We ran scalar-relativistic r²SCAN on an isolated neutral Li–Sc atom pair (lowest state found, referenced to the free atoms) (remark: not checked against measurements) and found that its interaction potential at an internuclear distance of 2.2 Å is -0.313 eV and its interaction potential at an internuclear distance of 2.4 Å is -0.527 eV. When the 48 In atoms in amorphous 4:1:1 indium-gallium-zinc oxide (sample 4, generated by quenching, no defect introduced) is calculated with r²SCAN with semicore states (remark: such values missed their lab check, which had only other elements; a learned potential made the glass), the ¹¹⁵In C_Q magnitude averaged over all sites is 213 MHz, the average absolute nuclear quadrupole coupling constant (C_Q) of ¹¹⁵In for the 18 sites with 5-fold oxygen coordination is 236 MHz and the average absolute nuclear quadrupole coupling constant (C_Q) of ¹¹⁵In for the 28 sites with 6-fold oxygen coordination is 202 MHz. When tricarbonyl(trimethylenemethane)ruthenium adsorbed on a full inhibitor layer of butanethiol (bound by BuSH → C4H9S* + ½ H2; 5.7 per nm²), less one molecule per cell, on clean (0001) facet of Ru (1.57 nm² surface unit cell, gas-phase pressure of 10 Pa) is calculated with transition-state theory on r²SCAN+rVV10 (remark: not checked against measurements; the adsorbed precursor has a lower state, perhaps behind a barrier; with estimated vibrations), the log10(θ) at adsorption-desorption equilibrium for the intact molecule, 250 °C, reactions ignored is -9.5. When O (interstitial) at the (110) NiAl // (0001) Ru coincidence interface (1 solute per 0.93 nm², 8:15 surface unit cell match, twist angle 30°, Ru strain -0.2% and -2.2%) is calculated with RPBE (remark: the same calculation in r2SCAN missed its lab check; an idealized interface, with no sites tried inside the Ru; the conductor would break within itself first), the Rice-Wang embrittlement energy per solute atom, signed negative for embrittlers and positive for cohesion enhancers, solute ending up on the Ru fracture surface is -1.71 eV. We ran HSE06 on the point defect B_i in Ge (Δμ_i = 0 for all elements, relative to the elemental phases) (remark: an unsure finite-size correction; a lower state may be missing; the guest may have taken a host atom's site; not checked against measurements) and found that its formation energy with the Fermi level at midgap is 4.14 eV, its q minimizing the formation energy E_f(q) at E_F = E_g/2 above the VBM is 1 e and its defect formation energy of the +1 charge state for E_F at the valence band edge is 3.77 eV. When a C atom (in C2H6Al; bonded to 3 H and Al; one of 2 alike) of the adsorbed product of the step O-H* + AlMe3 → O-AlMe2* + CH4 on hydroxylated α-Al2O3 (0001) facet with bridge-bonded OH at a surface concentration of 15.3/nm² (adsorbed at an areal density of 0.73/nm²) is calculated with PBEsol ΔSCF on r²SCAN+rVV10 geometries (remark: its lab check passed, but had no case like this; the product may have lower forms), the C 1s XPS binding energy referred to the vacuum level of the surface before adsorption and calibrated to a single measured peak is 287.05 eV. When a reconstruction of the clean β-phase Ga2O3 (010) face, with 10.2 O removed per nm² and 2 F put in place of each (simulation cell with a 1.37 nm² cross-section parallel to the surface) is calculated with HSE06//r²SCAN+rVV10 (remark: a rebuilt layer, which a real surface needn't reach), the VBM of the upper half of the slab vs. vacuum is -10.13 eV and the lowest unoccupied state in the upper half of the slab, referenced to the vacuum level is -4.49 eV. When an ordered monolayer of the phosphonic acid C10H6F17O3P (R-PO(OH)2 → RPO3H* + ½ H2, R = 1H,1H,2H,2H-perfluorodecyl) on uncoated TiN(100) substrate (grafting density 2.8 molecules/nm², 1 per simulation cell) is calculated with rev-vdW-DF2 (remark: not checked against measurements), the reaction energy per molecule relative to the uncoated surface and gas-phase molecules (negative = favorable) is -3.35 eV, the ΔE_rxn per unit area (vs uncoated surface + gas, negative if exothermic) is -9.4 eV/nm² and the substrate workfunction (WF) before SAM deposition is 3.20 eV. We ran LAK on r²SCAN geometries on an O atom (neighbours Zn at 2.02 Å (which has 5 O), In at 2.13 Å (5 O), In at 2.17 Å (6 O), In at 2.18 Å (6 O); 2.68 Å from the defect) at interstitial H (charge 0; as H on metal; nearest metals In at 2.0 Å, In at 2.1 Å, Zn at 3.1 Å, In at 3.2 Å and In at 3.5 Å) in amorphous indium-zinc oxide (5:1 In:Zn) (remark: a learned potential made the glass; the structure isn't a minimum in HSE06; this form is never the stable one in HSE06) and found that its l = 0 component of the spin population in the atom's PAW augmentation sphere is 0.002 electrons and its on-site p spin magnetisation within the PAW radius is 0.053 electrons. We ran PBEsol on the band of the twist of SiH2 bonded to two Si (mixed with the wag of SiH2 bonded to two Si; one mode per cell) at the reacting site after the step Si2H6(g) → Si2H5* + H* (at the two atoms of one dimer (bare Si and bare Si)) on bare Si(001)-2×1 (cell covering 2.4 square nanometres) (remark: not checked against measurements; the product may have lower forms) and found that its IR intensity per cell from the dynamic dipole normal to the surface is 0.0 km/mol. We ran RPBE on rescaled r²SCAN geometries on an extra O atom in amorphous Mo2C (in one cell, at the highest saddle of the easiest endless path, with nearby atoms Mo 2.01, Mo 2.09, Mo 2.11, Mo 2.25, C 2.29, Mo 2.48 Å away, without zero-point energy) (remark: not checked against measurements; for H in metallic glasses such barriers are mostly above the measured ones; a learned potential made the glass) and found that its E_a,perm (per atom, vs. triplet O2 gas) is 0.13 eV and its diffusion barrier is 2.06 eV. When a Ga atom (bonded to 4 O; 3.65 Å from the defect) at an O vacancy holding one H (charge -1; as H on metal; the missing O was bonded to 2 In, 1 Ga and 1 Zn; nearest metals In at 1.9 Å, Ga at 1.9 Å, Zn at 2.0 Å, In at 2.7 Å and Ga at 3.6 Å) in InGaZnO4 (amorphous, quench rate = 270 K/ps) is calculated with HSE06 on r²SCAN geometries (remark: such values missed their lab check; a learned potential made the glass; it may ionize in a larger cell; metals trap two of the electrons, and in HSE06 such forms are almost never as stable as charge +1), the C_Q(⁷¹Ga) is -15.7 MHz.